Compound	Symmetry	System	Functional	Result
La3CaMg2	P4/mmm	-	AM05	density of states within about 0.2 eV of the Fermi level 0.900 states/eV per atom
Be2CuAlTe4	I-42m	-	PBEsol	volume 24.5 Å³ per atom
Rb5Na3S4	Pm	-	r2SCAN	lowest optical phonon at the zone centre (negative if imaginary) 48.01 cm⁻¹; mean electronic relative permittivity 3.330; long-wavelength refractive index (mean over directions) 1.825
Mg2CdSnS4	R3m	constrained to the Mg2CdZnS4 lattice	r2SCAN	mean distance to the nearest neighbour 2.587 Å; mean distance from the Sn site to its 6 nearest neighbours 2.767 Å
Mg3Hg2ZnS6	P3m1	-	HSE06	volume 23.3 Å³ per atom
Ag3Si2	R-3m	-	r2SCAN	volume 16.4 Å³ per atom
YScInN3	P3m1	-1.5% isotropic strain within the (10-10) plane	PET-MAD-S 1.6 (machine-learned potential)	volume 12.5 Å³ per atom
KTaAs2	I-42d	-	r2SCAN	formation energy -0.33 eV per atom
RbTlI2O6	Pm	-	PBEsol	electron effective mass 0.46 electron masses
Y2NbVO8	I-4m2	-	PBEsol	bulk modulus 137 GPa
Rb2NaLiTe2	P-4m2	-	SevenNet-l3i5 (machine-learned potential)	elastic constant C44 7.48 GPa; Poisson's ratio (Hill average) 0.286; longitudinal speed of sound in a polycrystal 2.693 km/s; transverse speed of sound in a polycrystal 1.473 km/s; elastic Debye temperature 148.1 K
ZrWNb2N4	P3m1	-	rVV10	density of states within about 0.2 eV of the Fermi level 0.430 states/eV per atom